DFT results

PBE predicts that CoPtNi2Si4 (P21/m) (-1.6% biaxial strain in the (001) plane) has a density of states within about 0.4 eV of the Fermi level of 0.313 states/eV per atom, an energy relative to the unstrained cell of 6.571 meV/atom and a mean in-plane stress, positive in tension of -5.168 GPa.